| crystal | case | functional | remark | result |
|---|---|---|---|---|
| amorphous HfO2 with 6.7 OH per nm² | reaction O-H* + GaCl3 → O-GaCl2* + HCl at a full inhibitor layer of aniline (bound by aniline + OH* → C6H6N* + H2O; 4.2 per nm²), less one molecule per cell,, 1.19 nm² cell, gas at 10 Pa | transition-state theory on ωB97M-V//r²SCAN+rVV10 | not checked against measurements; one patch of a glass that a learned potential made; with estimated vibrations | Arrhenius E_a of the reaction from the adsorbed state at 250 °C 0.52 eV; log10 of the rate constant from the adsorbed state in s⁻¹ at 250 °C 8.1; log10(k_rev/s⁻¹) at 250 °C 8.2; log10 of the reaction probability at 250 °C 0.0 |
| amorphous SiO2 with 4.1 OH per nm² | reaction O-H* + Al(iBu)3 → O-Al(iBu)2* + isobutane (Al(iBu)3 = triisobutylaluminium) at a full inhibitor layer of (dimethylamino)trimethylsilane (bound by SiMe3(NMe2) + H* → SiC3H9* + C2H7N; 2.8 per nm²), 1.45 nm² cell, gas at 10 Pa | transition-state theory on HSE06-D3(BJ)//r²SCAN+rVV10 | not checked against measurements; one patch of a glass that a learned potential made; the slab has a lower form; with estimated vibrations | Arrhenius E_a of the reaction from the adsorbed state at 250 °C 1.78 eV; log10 of the rate constant from the adsorbed state in s⁻¹ at 250 °C -5.5; log10(k_rev/s⁻¹) at 250 °C -15.5; E_a for desorption of the gaseous product (Arrhenius, 250 °C) 0.34 eV; log10 k_des (k_des in s⁻¹) for the gaseous product at 250 °C 12.0; log10 of the reaction probability at 250 °C -18.2 |
| pristine TiN(100) | reaction CHO2* + H2 → HCOOH + H* at a full inhibitor layer of HCOOH (bound by HCOOH → CHO2* + ½ H2; 5.6 per nm²), 1.78 nm² cell, gas at 10 Pa | transition-state theory on rev-vdW-DF2//r²SCAN+rVV10 | r2SCAN+rVV10 missed its lab check on layers' densities and losses; a higher saddle may lie on the way | Arrhenius E_a of the reaction from the adsorbed state at 250 °C 1.98 eV; log10 of the rate constant from the adsorbed state in s⁻¹ at 250 °C -8.6; log10(k_rev/s⁻¹) at 250 °C 10.5; log10 of the reaction probability at 250 °C -23.9 |